First-principles data

| Crystal | Symmetry | System | Functional | Remark | Result |
|---|---|---|---|---|---|
| PbSi5C3Ge3 | P3m1 | +1.5% uniaxial strain along [1-100] | GGA-PBEsol | - | cell length a 3.629 Å; length of lattice vector c 17.98 Å; density ρ 4.919 g/cm^3; nearest-neighbor distance averaged over all atoms 2.086 Å; shortest bond length from Si to its first coordination sphere 1.871 Å; maximum distance from Si to its first-shell neighbors 2.376 Å |
| monoclinic MnGeS2 | C2/m | - | WC | doubtful: the gap is so narrow that the bands may be crossed or inverted | calculated energy gap 0.11 eV |
| trigonal Ge2Y2Te5 | P-3m1 | - | r²SCAN | - | me* 0.71 m0 |
| cubic Ga4Sb3P | P-43m | - | r²SCAN | - | atomic volume 26.5 Å³ per atom |
| Ti7NiSi8 | Pm | +2.4% biaxial strain in the (001) plane | GGA-PBEsol | - | density of states N(E) averaged over approximately EF ± 0.4 eV 0.619 states/eV per atom; strain energy 11.68 meV per atom; mean in-plane stress σ∥ (positive = tensile) 5.243 GPa |
| Pt3NiSi4 | Pm | +2% biaxial strain in the (001) plane | GGA-PBEsol | - | density of states N(E) averaged over approximately EF ± 0.2 eV 0.245 states/eV per atom; strain energy 9.713 meV per atom; mean in-plane stress σ∥ (positive = tensile) 5.379 GPa |
| monoclinic vanadium chromium hydride VCrH | Cm | ε_biax = +3% in the (001) plane | GGA-PBE | - | cell length a 4.464 Å; lattice parameter b 2.965 Å; length of lattice vector c 4.256 Å; density ρ 6.176 g/cm^3; nearest-neighbor distance averaged over all atoms 1.774 Å; shortest bond length from Cr to its first coordination sphere 1.747 Å |
| tetragonal NaNbO3 | P4/mbm | +1% biaxial strain in the (100) plane | WC | - | me* 0.41 m0 |
| tetragonal titanium tantalum niobium carbide TiTaNbC3 | I4mm | (001) in-plane biaxial strain of +1.6%, no out-of-plane cell relaxation | GGA-PBEsol | - | density of states N(E) averaged over approximately EF ± 0.2 eV 0.330 states/eV per atom; strain energy 13.41 meV per atom; mean in-plane stress σ∥ (positive = tensile) 11.97 GPa |
| Al3P2As | P3m1 | -1.2% uniaxial strain along [0001] | GGA-PBEsol | - | calculated minimum direct band gap 2.215 eV |
| trigonal SrCeO3 (strontium cerium oxide) | P3m1 | ε_biax = -2% in the (0001) plane | GGA-PBEsol | doubtful | hole conductivity effective mass (directional harmonic mean) 4.197 m0 |
| BiSbSe3 | - | two-dimensional structure, uniaxial ε = -1% along the shortest lattice translation | HSE06@PBE | - | calculated minimum direct band gap 1.490 eV |
| ScGe2SbSe5 | P3m1 | - | HSE | - | calculated energy gap 0.95 eV |
| GdRu2Zn10 | Cmcm | - | PBE+U | - | largest on-site spin moment 6.960 μB |
| 3C-carborundum | F-43m | ε_biax = +1% in the (111) plane | GFN1-xTB (tight binding) | - | strain energy 3.404 meV per atom; mean in-plane stress σ∥ (positive = tensile) 4.761 GPa |
| tetragonal Co-Cu-Ga compound CoCu2Ga | P4mm | - | PET-OMat-S (machine-learned potential) | - | formation enthalpy -0.02 eV/atom |